First-principles data

Q: What does B3LYP-D4/C-PCM with 12 explicit outer waters give for aqueous-phase [Ni(C6H5O)(H2O)5]+ (octahedral, triplet, ligand bound by 1 phenolic O; ligand, in any protonation state: phenolate)?
A: The mean bond length from Ni to the ligand's phenolic O is 2.081 Å, the mean Ni–O(aqua) distance is 2.105 Å, the number of hydrogen bonds donated to outer-sphere water molecules is 8 and the number of hydrogen bonds accepted from outer-sphere water molecules is 5.